## Au₅Cu (P4/mmm, tetragonal)
LDA (VWN) results
density of states N(E) averaged over approximately EF ± 0.2 eV: 0.276 states/eV per atom

## CaCuPtSi₂ (I4̄m2, tetragonal), +2.4% (001) biaxial strain
r2SCAN results
density of states N(E) averaged over approximately EF ± 0.2 eV: 0.405 states/eV per atom
strain energy per atom: 9.345 meV per atom
average in-plane stress (σxx + σyy)/2 (tensile > 0): 3.722 GPa

## ScNi₄Au (F4̄3m, cubic)
HSE06 results
calculated band gap Eg: 0.0 eV

## InGaB₂N₄ (Amm2, orthorhombic), +3.6% axial strain in the [010] direction
r2SCAN results
maximum first-shell B–neighbour separation r_max: 1.877 angstrom
mean transverse strain ε_trans: -0.724 %